When AgTa2S4 (P3m1) is calculated with r2SCAN+rVV10, the distance between the nearest silver and sulfur atoms is 2.40 Å and the distance between the nearest tantalum and sulfur atoms is 2.45 Å. When ZrPdZn11 (C2/m) is calculated with r²SCAN, the formation enthalpy is -0.2 eV atom⁻¹. We ran r2SCAN+rVV10 on NiSe2 (P-3m1) and found that its unscreened Drude plasma energy is 4.44 eV, its minimum Drude plasma frequency over polarization directions is 4.33 eV, its energy of the lowest-lying plasmon is 6.08 eV, its −ε1/ε2 at 633 nm is 0.25, its percentage of solar radiation absorbed by an opaque slab is 37 % and its luminous transmittance of a 10 nm thick film is 20 %. We ran r2SCAN+rVV10 shifted to the HSE06 gap on C8H5Cl2NO (P21/c) and found that its E_onset (direct absorption, α = 1/μm) is 3.58 eV, its calculated offset of the absorption onset above the band gap is 0.14 eV, its E_onset (direct absorption, α = 10/μm) is 4.58 eV, its α at 589 nm (direct transitions only) is 0.00 per μm and its ideal solar cell efficiency for a 0.5 μm thick absorber with direct absorption only is 0.9 %.